DFT (PBEsol) run on BrFePRb (space group Cc, monoclinic), +1% axial strain in the [001] direction (remark: doubtful) finished: longest distance from Rb to its first shell of neighbours = 3.894 Å, mean transverse strain = -0.396 %
DFT (PBEsol) run on ordered RbCl0.6Br0.4 (space group Immm, orthorhombic) finished: longest distance from Rb to its first shell of neighbours = 3.418 Å
DFT (PBE) run on ordered Cs0.75Rb0.25F (space group Cmmm, orthorhombic), +0.75% axial strain in the [100] direction finished: longest distance from Rb to its first shell of neighbours = 2.966 Å, mean transverse strain = -0.253 %